First-principles data

According to DD-PBE0 on HSE06 geometries, a vanadium dopant on a Si site paired with F in an interstitial position in 4H-silicon carbide (4H polytype, charge +1, spin 1/2, on the quasi-cubic site of Si, about C1 symmetry, nucleus: C with 3 Si at 1.87 to 1.88 Å and 1 V at 1.91 Å, 1.91 Å from the atom with the most spin) has an isotropic ¹³C hyperfine coupling a of -13.9 MHz, an axial ¹³C hyperfine coupling b (A∥ = a + 2b) of -1.55 MHz and a net spin on the atom (in its Voronoi cell) of -0.034 electrons.